DFT results

Calculations on the dissociative attachment process e + SnHBr3 → Br + SnHBr2⁻ in the gas phase with B2GP-PLYP-D3(BJ)//ωB97X-D3(BJ) (remark: not checked against measurements) yield a thermodynamic threshold (T = 0 K) of -0.16 eV.
With ωB97M-V//ωB97X-D3(BJ), we obtain for the gas-phase dissociative ionization e⁻ + GaCl2(NHtBu) → GaCl(NHtBu)⁺ + Cl + 2 e⁻ (remark: not checked against measurements) a thermodynamic threshold (T = 0 K) of 11.23 eV.
With B2GP-PLYP-D3(BJ)//ωB97X-D3(BJ), we obtain for the gas-phase dissociative electron attachment e⁻ + TiCl2(NEtMe) → TiCl(NEtMe)⁻ (rearranged) + Cl (remark: not checked against measurements; spin-contaminated) a thermodynamic threshold (T = 0 K) of 4.42 eV.
Calculations on the gas-phase dissociative electron attachment e⁻ + ReF4 → ReF3 + F⁻ with CCSD(T)//ωB97X-D3(BJ) (remark: not checked against measurements) yield a thermodynamic threshold (T = 0 K) of 1.26 eV.
With CCSD(T)//ωB97X-D3(BJ), we obtain for neutral loss of CH3 on electron ionization of gaseous C2H5F (products: CH2F⁺ + CH3 + 2 e⁻) (parent molecule: fluoroethane) a thermodynamic threshold (T = 0 K) of 12.90 eV.
Calculations on the electron-induced dipolar dissociation of gaseous CuFCl into F⁻ and CuCl⁺ with CCSD(T)//ωB97X-D3(BJ) (remark: not checked against measurements) yield a thermodynamic threshold (T = 0 K) of 10.14 eV.
Calculations on the dissociative attachment process e + ReI4 → I + ReI3⁻ in the gas phase with r²SCAN-D4//ωB97X-D3(BJ) (remark: not checked against measurements) yield a thermodynamic threshold (T = 0 K) of -0.33 eV.
With B2GP-PLYP-D3(BJ)//ωB97X-D3(BJ), we obtain for the gas-phase dissociative ionization e⁻ + Mn(EtCp) → Mn + EtCp⁺ + 2 e⁻ (remark: not checked against measurements; a ground state's spin is unsure) a thermodynamic threshold (T = 0 K) of 10.08 eV.
Calculations on the gas-phase dissociative ionization e⁻ + ZrF4(thf) → ZrF3(thf) + F⁺ + 2 e⁻ (thf: tetrahydrofuran) with r²SCAN-D4//ωB97X-D3(BJ) (remark: not checked against measurements) yield a thermodynamic threshold (T = 0 K) of 24.27 eV.
Calculations on dissociative electron attachment to gas-phase GaO yielding O⁻ and Ga with PBE0-D3(BJ)//ωB97X-D3(BJ) (remark: not checked against measurements) yield a thermodynamic threshold (T = 0 K) of 2.67 eV.
With r²SCAN-D4//ωB97X-D3(BJ), we obtain for the gas-phase dissociative ionization e⁻ + SiMe2I2 → SiMeI2⁺ + CH3 + 2 e⁻ (remark: not checked against measurements) a thermodynamic threshold (T = 0 K) of 10.47 eV.
Calculations on the gas-phase ion-pair formation e⁻ + AlCl2(OPh) → AlCl(OPh)⁺ + Cl⁻ + e⁻ with B2GP-PLYP-D3(BJ)//ωB97X-D3(BJ) (remark: not checked against measurements) yield a thermodynamic threshold (T = 0 K) of 8.84 eV.